{"formula": "first transition state in the aqueous cleavage of the Si-Si bond of Si(GeH3)(SiH3)(OH)-SiH3 (a cluster model of SiGe) by water", "case": "3 further explicit waters, in pure water, direct path with no adduct; at this point: Si-O forms, Si-Si breaks and H transfer", "xc": "B3LYP-D4/C-PCM", "internuclear distance of the scissile Si–Si bond to the leaving group [Å]": 3.587, "imaginary frequency magnitude [cm⁻¹]": 46, "incipient Si–O bond length [Å]": 1.693, "∠(incoming group···central atom–leaving group) [degrees]": 170}
{"formula": "intermediate in the aqueous cleavage of the Si-Si bond of Si(OH)3-SiH3 (a cluster model of silicon) by HF2⁻", "case": "6 further explicit waters, etchant at 1 mol/L, associative path; at this point: adduct", "xc": "B3LYP-D4/C-PCM", "internuclear distance of the scissile Si–Si bond to the leaving group [Å]": 2.352, "d(Si–F) of the new bond [Å]": 1.791, "angle of the new bond relative to the bond to the leaving group [degrees]": 85}
{"formula": "third transition state in the aqueous cleavage of the Si-Si bond of Si(GeH3)2(OH)-SiH3 (a cluster model of SiGe) by OH⁻", "case": "3 further explicit waters, etchant at 1 mol/L, associative path; at this point: H transfer", "xc": "B3LYP-D4/C-PCM", "internuclear distance of the scissile Si–Si bond to the leaving group [Å]": 3.987, "imaginary frequency magnitude [cm⁻¹]": 1030}
{"formula": "gas-phase oxidative-addition TS for RhCl(PF3)2 + Si2H6 → Rh(SiH3)2Cl(PF3)2", "case": "singlet reaction channel", "xc": "ωB97X-D3(BJ)", "interatomic distance of the Si–Si bond undergoing cleavage [Å]": 2.43, "MBO of the breaking Si–Si bond": 0.70, "Rh-Si distance (shorter forming bond) [Å]": 2.42, "Rh-Si Mayer bond order (shorter forming bond)": 0.50, "Rh-Si distance (longer forming bond) [Å]": 2.59, "Rh-Si Mayer bond order (longer forming bond)": 0.44}
{"formula": "intermediate in the aqueous cleavage of the Si-Si bond of Si(SiH3)F2-SiH3 (a cluster model of silicon) by HF with H3O⁺", "case": "3 further explicit waters, etchant at 1 mol/L, its parts already together, associative path; at this point: adduct", "xc": "B3LYP-D4/C-PCM", "internuclear distance of the scissile Si–Si bond to the leaving group [Å]": 2.354}
{"formula": "first transition state in the aqueous cleavage of the Si-Si bond of SiH2-Si on an edge of a ten-atom cage cut from silicon and capped with H, as on a (100) face (a cluster model of silicon) by HF2⁻", "case": "3 further explicit waters, etchant at 1 mol/L, associative path; at this point: Si-F forms and 2 H transfers", "xc": "B3LYP-D4/C-PCM", "internuclear distance of the scissile Si–Si bond to the leaving group [Å]": 2.347, "imaginary frequency magnitude [cm⁻¹]": 164, "incipient Si–F bond length [Å]": 2.174, "∠(incoming group···central atom–leaving group) [degrees]": 85}
{"formula": "intermediate in the aqueous oxidation of the Si-Si bond of SiH(GeH3)(SiH3)-SiH3 (a cluster model of SiGe) by H2O2", "case": "3 further explicit waters, etchant at 1 mol/L, multistep oxidation; at this point: with the bond whole", "xc": "B3LYP-D4/C-PCM", "internuclear distance of the scissile Si–Si bond to the leaving group [Å]": 2.361}
{"formula": "third transition state in the aqueous cleavage of the Si-Si bond of Si(OH)3-SiH2OH (a cluster model of silicon) by water", "case": "3 further explicit waters, in pure water, associative path; at this point: Si-Si breaks and H transfer", "xc": "B3LYP-D4/C-PCM", "internuclear distance of the scissile Si–Si bond to the leaving group [Å]": 3.027, "imaginary frequency magnitude [cm⁻¹]": 168}
{"formula": "first transition state in the aqueous cleavage of the Si-Si bond of Si(OH)3-SiH3 (a cluster model of silicon) by F⁻", "case": "4 further explicit waters, etchant at 1 mol/L, associative path; at this point: Si-F forms", "xc": "B3LYP-D4/C-PCM", "internuclear distance of the scissile Si–Si bond to the leaving group [Å]": 2.329, "imaginary frequency magnitude [cm⁻¹]": 128, "incipient Si–F bond length [Å]": 2.180, "∠(incoming group···central atom–leaving group) [degrees]": 76}
{"formula": "second intermediate in the aqueous cleavage of the Si-Si bond of Si(OH)-Si under the dimer of a nine-atom cage cut from Si(100) and capped with H (a cluster model of silicon) by HF", "case": "3 further explicit waters, etchant at 1 mol/L, associative path; at this point: with the bond broken and a new group on the center", "xc": "B3LYP-D4/C-PCM", "internuclear distance of the scissile Si–Si bond to the leaving group [Å]": 3.962, "d(Si–F) of the new bond [Å]": 1.637, "angle of the new bond relative to the bond to the leaving group [degrees]": 152}
{"formula": "first transition state in the aqueous cleavage of the Si-Si bond of SiH3-SiH3 (a cluster model of silicon) by H2F3⁻", "case": "3 further explicit waters, etchant at 1 mol/L, associative path; at this point: Si-F forms and 2 H transfers", "xc": "B3LYP-D4/C-PCM", "internuclear distance of the scissile Si–Si bond to the leaving group [Å]": 2.404, "imaginary frequency magnitude [cm⁻¹]": 136, "incipient Si–F bond length [Å]": 2.154, "∠(incoming group···central atom–leaving group) [degrees]": 179}
{"formula": "the second transition state in the aqueous cleavage of the Si-Si bond of SiF-Si under the dimer of a nine-atom cage cut from Si(100) and capped with H (a cluster model of silicon) by water", "case": "3 further explicit waters, in pure water, direct path with no adduct; at this point: 2 H transfers", "xc": "B3LYP-D4/C-PCM", "internuclear distance of the scissile Si–Si bond to the leaving group [Å]": 3.909, "imaginary frequency magnitude [cm⁻¹]": 910}
{"formula": "second intermediate in the aqueous oxidation of the Si-Si bond of SiH2(OH)-SiH2OH (a cluster model of silicon) by H2O2", "case": "3 further explicit waters, etchant at 1 mol/L, multistep oxidation; at this point: adduct", "xc": "B3LYP-D4/C-PCM", "internuclear distance of the scissile Si–Si bond to the leaving group [Å]": 2.355}
{"formula": "the second transition state in the aqueous cleavage of the Si-Si bond of Si(OH)3-SiH3 (a cluster model of silicon) by acid hydrolysis with H3O⁺", "case": "3 further explicit waters, etchant at 1 mol/L, associative path; at this point: Si-Si breaks and 3 H transfers", "xc": "B3LYP-D4/C-PCM", "internuclear distance of the scissile Si–Si bond to the leaving group [Å]": 3.244, "imaginary frequency magnitude [cm⁻¹]": 123}
{"formula": "the first intermediate in the aqueous cleavage of the Si-Si bond of SiH(SiH3)F-SiH3 (a cluster model of silicon) by OH⁻", "case": "3 further explicit waters, etchant at 1 mol/L, associative path; at this point: adduct", "xc": "B3LYP-D4/C-PCM", "internuclear distance of the scissile Si–Si bond to the leaving group [Å]": 2.352, "d(Si–O) of the new bond [Å]": 1.806, "angle of the new bond relative to the bond to the leaving group [degrees]": 98}
{"formula": "gaseous Si5H12", "case": "name: neopentasilane", "xc": "ωB97X-D3(BJ)", "Si-Si distance (center to ligand) [Å]": 2.321, "smallest Si-Si-Si angle (at the central atom) [degrees]": 109, "largest Si-Si-Si angle (at the central atom) [degrees]": 110}
{"formula": "the third transition state in the aqueous cleavage of the Si-Si bond of SiF-Si at a corner of a ten-atom cage cut from silicon and capped with H, as on a (111) face (a cluster model of silicon) by OH⁻", "case": "3 further explicit waters, etchant at 1 mol/L, associative path; at this point: H transfer", "xc": "B3LYP-D4/C-PCM", "internuclear distance of the scissile Si–Si bond to the leaving group [Å]": 4.122, "imaginary frequency magnitude [cm⁻¹]": 716}
{"formula": "second transition state in the aqueous oxidation of the Si-Si bond of SiH2(OH)-Si(SiH3)2GeH3 (a cluster model of SiGe) by HO2⁻", "case": "3 further explicit waters, etchant at 1 mol/L, multistep oxidation; at this point: Si-O forms, Si-Si breaks, O-O breaks and H transfer", "xc": "B3LYP-D4/C-PCM", "internuclear distance of the scissile Si–Si bond to the leaving group [Å]": 2.538, "imaginary frequency magnitude [cm⁻¹]": 310}
{"formula": "the third transition state in the aqueous oxidation of the Si-Si bond of Si(OH)3-SiH3 (a cluster model of silicon) by H2O2", "case": "3 further explicit waters, etchant at 1 mol/L, multistep oxidation; at this point: Si-O forms, Si-Si breaks, O-O breaks and 2 H transfers", "xc": "B3LYP-D4/C-PCM", "internuclear distance of the scissile Si–Si bond to the leaving group [Å]": 2.458, "imaginary frequency magnitude [cm⁻¹]": 457}
{"formula": "the intermediate in the aqueous cleavage of the Si-Si bond of Si(OH)3-SiH2CH3 (a cluster model of carbon-doped silicon) by OH⁻", "case": "3 further explicit waters, etchant at 1 mol/L, associative path; at this point: adduct", "xc": "B3LYP-D4/C-PCM", "internuclear distance of the scissile Si–Si bond to the leaving group [Å]": 2.358}
{"formula": "intermediate in the aqueous cleavage of the Si-Si bond of SiH(SiH3)F-SiH3 (a cluster model of silicon) by water", "case": "3 further explicit waters, in pure water, associative path; at this point: adduct", "xc": "B3LYP-D4/C-PCM", "internuclear distance of the scissile Si–Si bond to the leaving group [Å]": 2.356, "d(Si–O) of the new bond [Å]": 1.890, "angle of the new bond relative to the bond to the leaving group [degrees]": 91}
{"formula": "second transition state in the aqueous oxidation of the Si-Si bond of Si(OH)F-Si on an edge of a ten-atom cage cut from silicon and capped with H, as on a (100) face (a cluster model of silicon) by H2O2", "case": "3 further explicit waters, etchant at 1 mol/L, multistep oxidation; at this point: Si-O forms, Si-Si breaks, O-O breaks and H transfer", "xc": "B3LYP-D4/C-PCM", "internuclear distance of the scissile Si–Si bond to the leaving group [Å]": 2.478, "imaginary frequency magnitude [cm⁻¹]": 242}
{"formula": "the second transition state in the aqueous cleavage of the Si-Si bond of Si(SiH3)(OH)2-SiH3 (a cluster model of silicon) by NH3", "case": "3 further explicit waters, etchant at 1 mol/L, associative path; at this point: Si-Si breaks", "xc": "B3LYP-D4/C-PCM", "internuclear distance of the scissile Si–Si bond to the leaving group [Å]": 3.453, "imaginary frequency magnitude [cm⁻¹]": 77}
{"formula": "first transition state in the aqueous cleavage of the Si-Si bond of SiH2(OH)-SiH2PH2 (a cluster model of phosphorus-doped silicon) by F⁻", "case": "3 further explicit waters, etchant at 1 mol/L, associative path; at this point: Si-F forms", "xc": "B3LYP-D4/C-PCM", "internuclear distance of the scissile Si–Si bond to the leaving group [Å]": 2.344, "imaginary frequency magnitude [cm⁻¹]": 86, "incipient Si–F bond length [Å]": 2.245, "∠(incoming group···central atom–leaving group) [degrees]": 77}
{"formula": "second transition state in the aqueous cleavage of the Si-Si bond of SiH(OH)-Si on an edge of a ten-atom cage cut from silicon and capped with H, as on a (100) face (a cluster model of silicon) by OH⁻", "case": "3 further explicit waters, etchant at 1 mol/L, associative path; at this point: Si-Si breaks", "xc": "B3LYP-D4/C-PCM", "internuclear distance of the scissile Si–Si bond to the leaving group [Å]": 2.496, "imaginary frequency magnitude [cm⁻¹]": 78}
{"formula": "the first transition state in the aqueous oxidation of the Si-Si bond of Si(OH)F2-SiH3 (a cluster model of silicon) by peracetic acid", "case": "3 further explicit waters, etchant at 1 mol/L, multistep oxidation; at this point: Si-O forms and H transfer", "xc": "B3LYP-D4/C-PCM", "internuclear distance of the scissile Si–Si bond to the leaving group [Å]": 2.338, "imaginary frequency magnitude [cm⁻¹]": 145, "incipient Si–O bond length [Å]": 2.323, "∠(incoming group···central atom–leaving group) [degrees]": 75}
{"formula": "the third transition state in the aqueous cleavage of the Si-Si bond of Si(OH)-Si at a corner of a ten-atom cage cut from silicon and capped with H, as on a (111) face (a cluster model of silicon) by HF", "case": "3 further explicit waters, etchant at 1 mol/L, associative path; at this point: 2 H transfers", "xc": "B3LYP-D4/C-PCM", "internuclear distance of the scissile Si–Si bond to the leaving group [Å]": 4.124, "imaginary frequency magnitude [cm⁻¹]": 688}
{"formula": "first intermediate in the aqueous oxidation of the Si-Si bond of Si(SiH3)2F-SiH3 (a cluster model of silicon) by HO2⁻", "case": "3 further explicit waters, etchant at 1 mol/L, multistep oxidation; at this point: adduct", "xc": "B3LYP-D4/C-PCM", "internuclear distance of the scissile Si–Si bond to the leaving group [Å]": 2.351, "d(Si–O) of the new bond [Å]": 2.139, "angle of the new bond relative to the bond to the leaving group [degrees]": 87}
{"formula": "the second intermediate in the aqueous cleavage of the Si-Si bond of SiH2(SiH3)-SiH3 (a cluster model of silicon) by HF2⁻", "case": "3 further explicit waters, etchant at 1 mol/L, associative path; at this point: with the bond broken and a new group on the center", "xc": "B3LYP-D4/C-PCM", "internuclear distance of the scissile Si–Si bond to the leaving group [Å]": 3.997, "d(Si–F) of the new bond [Å]": 1.663, "angle of the new bond relative to the bond to the leaving group [degrees]": 91}
{"formula": "third intermediate in the aqueous cleavage of the Si-Si bond of Si(NH2)3-SiH3 (a cluster model of silicon-rich nitride) by HF", "case": "3 further explicit waters, etchant at 1 mol/L, associative path; at this point: adduct", "xc": "B3LYP-D4/C-PCM", "internuclear distance of the scissile Si–Si bond to the leaving group [Å]": 2.365, "d(Si–O) of the new bond [Å]": 1.658, "angle of the new bond relative to the bond to the leaving group [degrees]": 117}
{"formula": "intermediate in the aqueous oxidation of the Si-Si bond of Si(SiH3)2(OH)-SiH3 (a cluster model of silicon) by H2O2", "case": "1 further explicit water, etchant at 1 mol/L, multistep oxidation; at this point: adduct", "xc": "B3LYP-D4/C-PCM", "internuclear distance of the scissile Si–Si bond to the leaving group [Å]": 2.380}
{"formula": "transition state in the aqueous cleavage of the Si-Si bond of SiH2(SiH3)-SiH3 (a cluster model of silicon) by H3PO4", "case": "3 further explicit waters, etchant at 1 mol/L, direct path with no adduct; at this point: Si-O forms, Si-Si breaks and 2 H transfers", "xc": "B3LYP-D4/C-PCM", "internuclear distance of the scissile Si–Si bond to the leaving group [Å]": 3.370, "imaginary frequency magnitude [cm⁻¹]": 212, "incipient Si–O bond length [Å]": 1.732, "∠(incoming group···central atom–leaving group) [degrees]": 178}